MoO2Cl2 adsorbed on a full inhibitor layer of 2,2,6,6-tetramethyl-3,5-heptanedione (enol) (bound by Hthd + OH* → C11H19O2* + H2O; 1.4 per nm²) on amorphous SiO2 surface with an OH density of 4.1 nm⁻² (lateral cell area: 1.45 nm²) was studied in transition-state theory on ωB97M-V//r2SCAN+rVV10 (remark: not checked against measurements; one patch of a glass that a learned potential made; the reference layer relaxed to a lower form; the slab has a lower form; with estimated vibrations), where its Arrhenius activation energy of molecular desorption at 400 °C equals 0.73 eV, its common logarithm of k_des in s⁻¹ for the molecularly adsorbed species leaving intact at 250 °C equals 10.5, its common logarithm of k_des in s⁻¹ for the molecularly adsorbed species leaving intact at 400 °C equals 12.1 and its common logarithm of k_des in s⁻¹ for the molecularly adsorbed species leaving intact at 550 °C equals 13.0.